Calculated properties

Crystal  System  Theory  Remark  Result
α-cristobalite SiO2(101) with 4.9 single silanols per nm²  etch step (*O)3Si(OCH3) + H2O(g) → (*O)3Si(OH) + CH3OH(g) (H2O replacing OCH3), 1.63 nm² cell  r2SCAN+rVV10  -  calculated electronic gap of the starting thin slab model, counting surface states 6.26 eV; calculated E_g of the thin slab at the TS, surface states included 6.26 eV; calculated thin-slab band gap including surface states after the reaction step and removal of any gaseous product 6.53 eV
Si(110) with a single hydrogen atom chemisorbed on each first-layer silicon atom  etch step (*Si)(*SiH)2SiH + HF(g) → (*SiH)2SiHF + *SiH (HF breaking the Si-Si back bond), periodic slab with a lateral area of 1.25 nm²  r2SCAN+rVV10  its k-points omit Γ, so the gap may be too wide  calculated electronic gap of the starting thin slab model, counting surface states 2.07 eV; calculated E_g of the thin slab at the TS, surface states included 1.96 eV; calculated band gap of the thin slab with adsorbed products, including surface states 2.11 eV